DFT results

| Crystal | Space group | Method | Volume [Å³ per atom] |
|---|---|---|---|
| Cu₅LuS₄ | P2₁/m, monoclinic | hybrid DFT (HSE06) | 17.3 |
| Th₂BaS₄ | I4̄2d, tetragonal | DFT (r2SCAN) | 24.4 |
| TaSCl₂ | C2/m, monoclinic | rev-vdW-DF2 | 22.7 |
| NbSeF | P6₃mc, hexagonal | DFT (r2SCAN) | 18.0 |
| Ba₄NI₄Br | I222, orthorhombic | r²SCAN+rVV10 | 41.8 |
| K2Nb2MoO9 | Cm | DFT (r2SCAN) | 13.4 |
| CaC₂O₅ | Fdd2, orthorhombic | DFT (PBE) | 11.9 |
| Co₂FeCaB₂ | Cmmm, orthorhombic | DFT (r2SCAN) | 11.1 |
| BiZr₂As | P6₃/mmc, hexagonal | DFT (r2SCAN) | 23.1 |
| ScMnNa₂O₃F | P6₃mc, hexagonal | r²SCAN+U | 12.1 |
| TlK₂Cl₃ | Cmmm, orthorhombic | PBE0 | 28.1 |
| hafnium indium carbide MAX phase | - | DFT (r2SCAN) | 17.6 |
| Fe₈H | I4̄m2, tetragonal | DFT (r2SCAN) | 10.7 |
| Re₂UTh₂ | P4/mbm, tetragonal | DFT (r2SCAN) | 23.3 |
| perovskite barium zirconium trisulfide | - | DFT (r2SCAN) | 25.2 |
| HgK₂S | Fm3̄m, cubic | DFT (r2SCAN) | 29.2 |